Calculated properties

r2SCAN ΔSCF on r2SCAN+rVV10 geometries run on clean W(110), surface W atom (bonded to 10 W, and to N of the adsorbate; 0.1 Å above the adsorbate-free surface's top heavy atom; one of 2 alike) beside the adsorbed product of the step NH3 → NH2* + H* (NH3 dissociates at a bond to H), coverage = 0.88/nm2 (remark: its lab check passed, but had no case like this; the product may have lower forms) finished: W 4f7/2 core-level binding energy relative to E_F (calibrated against one experimental peak) = 31.31 eV, W 4f7/2 relative binding energy (substrate line set to zero) = -0.08 eV, initial-state component of the W 4f7/2 binding energy shift with respect to the substrate line = 0.07 eV, final-state relaxation term in BE(W 4f7/2) − BE(substrate W 4f7/2) = -0.15 eV
r2SCAN ΔSCF on r2SCAN+rVV10 geometries run on bare Ru(0001), W atom (in Cl4W; bonded to 4 Cl, and to 3 Ru of the surface) of reacted WCl6 (split into Cl4W (on Ru) and 2 × Cl (on Ru)), coverage 0.99 per nm² (remark: its lab check passed, but had no case like this; its calibration, in a metal, may not carry over; other products may be lower; less sure for a transition metal in a compound) finished: W 4f7/2 core-level binding energy relative to E_F (calibrated against one experimental peak) = 32.16 eV
r2SCAN ΔSCF on r2SCAN+rVV10 geometries run on fluorinated (-111) facet of m-HfO₂ (θ_F = 18.3 nm⁻²), W atom (bonded to 6 F) of intact adsorbed WF6, coverage = 0.76/nm2 (remark: its lab check passed, but had no case like this; the surface is metastable, as it has a lower form; its calibration, in a metal, may not carry over; a bond of the surface opens; less sure, as electrons probably drifted into a level that the hole pulls down; functionals disagree widely; less sure for a transition metal in a compound) finished: E_B(W 4f7/2) (adsorbate-free surface E_vac = 0, calibrated to one experimental line) = 45.76 eV
r2SCAN ΔSCF on r2SCAN+rVV10 geometries run on α-cristobalite SiO₂(101) surface with 2.4 OSi(CH3)3 and 2.4 OH groups per nm², W atom (in a molecule with no bond to the surface; bonded to 4 N) of intact adsorbed W(NtBu)2(NMe2)2, coverage = 0.61/nm2 (remark: its lab check passed, but had no case like this; one of several forms of this termination; its calibration, in a metal, may not carry over; less sure for a transition metal in a compound) finished: E_B(W 4f7/2) (adsorbate-free surface E_vac = 0, calibrated to one experimental line) = 37.50 eV
r2SCAN ΔSCF on r2SCAN+rVV10 geometries run on bare wurtzite ZnO(10-10) surface, W atom (in F5W; bonded to 5 F, and to O of the surface) of the adsorbed product of the step WF6 → WF5* + F*, coverage = 0.75/nm2 (remark: its lab check passed, but had no case like this; its calibration, in a metal, may not carry over; the product may have lower forms; less sure, as electrons probably drifted into a level that the hole pulls down; functionals disagree widely; less sure for a transition metal in a compound) finished: E_B(W 4f7/2) (adsorbate-free surface E_vac = 0, calibrated to one experimental line) = 41.82 eV